DFT results

F on O's site next to a vacancy of O in monoclinic HfO2 [P21/c] (on the O site with 4 Hf neighbours at a mean 2.20 Å and the O site with 3 Hf neighbours at a mean 2.08 Å, net spin 0 μB at charge -1 and 1 μB at charge -2) was studied in HISS (remark: this method missed its lab check), where its transition level above valence band (-1/-2) equals 6.37 eV and its transition level below conduction band (-1/-2) equals 0.21 eV. The reaction O-H* + Ru(cymene)(chd) → O-Ru(cymene)(chd·H)* (Ru(cymene)(chd) = (1,3-cyclohexadiene)(p-cymene)ruthenium) at a full inhibitor layer of (dimethylamino)trimethylsilane (bound by SiMe3(NMe2) + H* → SiC3H9* + C2H7N; 2.8 per nm²) on amorphous SiO2 with 4.1×10¹⁴ OH/cm² (1.45 nm² cell) was studied in r²SCAN+rVV10 (remark: a spectator ligand has slipped on or left its metal; one patch of a glass that a learned potential made; the slab has a lower form), where its reacting H-C distance at the transition state equals 1.70 Å, its reacting Ru-O distance at the transition state equals 2.32 Å, its reacting O-H distance at the transition state equals 1.42 Å and its reacting Ru-C distance at the transition state equals 2.18 Å. Within HSE06 on r²SCAN geometries, an O atom (bonded to 4 In at 2.14 to 2.31 Å) in a-InGaO (In:Ga = 3:1) (defect-free, quenched sample 3) (remark: such values missed their lab check; a learned potential made the glass) is found to have a quadrupole coupling C_Q of ¹⁷O of 2.34 MHz. Within harmonic transition-state theory on optB88-vdW//rev-vdW-DF2, the reaction Cu(dmap)2* → Cu(CH3N(CH3)CH2C(CH3)O)(dmap)* + H* on Cu(111) (dmap: 1-dimethylamino-2-propoxide) (remark: the same calculation in rev-vdW-DF2 missed its lab check on barriers) is found to have a log10 of the forward rate constant in s⁻¹ (200 °C) of 5.8, a log10 of the forward rate constant in s⁻¹ (300 °C) of 7.1, a log10 of the forward rate constant in s⁻¹ (400 °C) of 8.1, a log10 of the backward rate constant in s⁻¹ (300 °C, per site at unit coverages) of 6.6 and a log10 of the reaction probability per collision from the gas (300 °C) of 0.0. Within binary-encounter-Bethe (BEB) theory on Hartree-Fock orbitals with an ωB97M-V threshold, gaseous GaMeBr2 (name: dibromo(methyl)gallium) (remark: not checked against measurements) is found to have a total electron-impact ionization cross section at 100 eV of 12.9 Å², a total electron-impact ionization cross section at 200 eV of 9.96 Å², a total electron-impact ionization cross section at 500 eV of 5.85 Å² and a total electron-impact ionization cross section at 1000 eV of 3.58 Å². O interstitial in amorphous InGaZnO4 (cooling rate 270 K/ps) (at a site where it rests at charge 0 as a peroxide ion, with O bonded to Ga at 2.10 Å, In at 2.19 Å, Ga at 2.28 Å, and O bonded to In at 2.22 Å, In at 2.24 Å) was studied in HISS (remark: a learned potential made the glass; not checked against measurements, and a related check on crystals missed; one site in one model; includes a lasting rearrangement of the glass), where its transition level below conduction band (0/-2) equals 1.53 eV and its transition level above valence band (0/-2) equals 1.97 eV. Within r²SCAN ΔSCF on r²SCAN+rVV10 geometries, an N atom (bonded to 2 C and Zr; accepting an H bond from O; one of 4 alike) of intact adsorbed Zr(NMe2)4 on OH/H-terminated Si(100)-(2×1) (one of each per dimer, all OH on the same side of the dimer row) (coverage 0.85 per nm²) (remark: not checked against measurements; at best metastable, as a reacted form is lower) is found to have a core-level N 1s binding-energy shift (relative to N bonded to 2 C and Zr in gaseous Zr(NMe2)4) of -0.82 eV, an initial-state part of the N 1s shift (relative to N bonded to 2 C and Zr in gaseous Zr(NMe2)4) of 0.26 eV and a final-state (screening) part of the N 1s shift (relative to N bonded to 2 C and Zr in gaseous Zr(NMe2)4) of -1.08 eV. Within harmonic transition-state theory on RPBE//rev-vdW-DF2, the reaction Al(acac)(CH3)2* → Al(acac)(CH3)* + CH3* on Mo(321) (acac: acetylacetonate) (remark: a stray imaginary mode, so a lower structure may lie near; the barrier may be far too high, as the path may not begin at the reactant's lowest pose; no saddle was found on the path) is found to have a log10 of the forward rate constant in s⁻¹ (200 °C) of 0.8, a log10 of the forward rate constant in s⁻¹ (300 °C) of 3.0, a log10 of the forward rate constant in s⁻¹ (400 °C) of 4.6, a log10 of the backward rate constant in s⁻¹ (300 °C, per site at unit coverages) of -1.4 and a log10 of the reaction probability per collision from the gas (300 °C) of -4.4.